compound, system, functional, remark, result
bond scission step SiH3N(CH3)2* → SiH2N(CH3)2* + H* on the Co/Si-terminated (100) facet of CoSi at an initial coverage of 8.5 Cl* per nm², 1.17 nm² cell, rev-vdW-DF2, "the surface itself rearranges; the layer rearranges into a higher form than its reference, and a lower one may exist", "transition-state Si–H bond length for the bond being broken 2.44 angstrom; imaginary frequency of the transition state (magnitude, rigid slab) 489 cm-1; net Bader charge on the adsorbate in the activated complex 0.21 e; change in forward activation energy on including zero-point energy -0.05 eV"
"splitting of surface-bound SiHI2 into surface-bound SiI2 and one hydrogen adatom on the silicon/titanium-terminated (131) face of C54 TiSi2 (a-axis shortest, c-axis longest)", -, rev-vdW-DF2, "a lower path, on which other bonds change too, may exist", "transition-state Si–H bond length for the bond being broken 2.99 angstrom; imaginary frequency of the transition state (magnitude, rigid slab) 380 cm-1; net Bader charge on the adsorbate in the activated complex -0.95 e; change in forward activation energy on including zero-point energy -0.09 eV"
elementary step *SiHI3 → *SiI3 + *H on tetragonal-phase MoSi2(110) with mixed Mo/Si termination, -, rev-vdW-DF2, it probably has a faster way to split, "transition-state Si–H bond length for the bond being broken 2.90 angstrom; imaginary frequency of the transition state (magnitude, rigid slab) 589 cm-1; net Bader charge on the adsorbate in the activated complex -1.04 e; change in forward activation energy on including zero-point energy -0.06 eV"
SiH3N(CH3)2(ad) → SiH2N(CH3)2(ad) + H(ad) on Ni-terminated δ-Ni2Si(100) (axis lengths b < a < c) with Ni precoverage 22.9 nm⁻², 1.05 nm² cell, rev-vdW-DF2, -, "transition-state Si–H bond length for the bond being broken 2.02 angstrom; imaginary frequency of the transition state (magnitude, rigid slab) 546 cm-1; net Bader charge on the adsorbate in the activated complex 0.14 e"
elementary step SiHF* + * → SiF* + H* on Pt(111), -, rev-vdW-DF2, the saddle is mainly another motion than the bond's breaking, "transition-state Si–H bond length for the bond being broken 1.53 angstrom; imaginary frequency of the transition state (magnitude, rigid slab) 127 cm-1; net Bader charge on the adsorbate in the activated complex 1.02 e; change in forward activation energy on including zero-point energy -0.03 eV"
ALD surface step SiH4* + F* → SiH3* + HF* on Mo(321) with 10.8 nm⁻² of preadsorbed F, 1.11 nm² cell, rev-vdW-DF2, "the layer rearranges into a higher form than its reference, and a lower one may exist", "transition-state Si–H bond length for the bond being broken 2.11 angstrom; transition-state H–F distance for the bond being formed 1.26 angstrom; imaginary frequency of the transition state (magnitude, rigid slab) 1153 cm-1; net Bader charge on the adsorbate in the activated complex -0.52 e; change in forward activation energy on including zero-point energy -0.09 eV"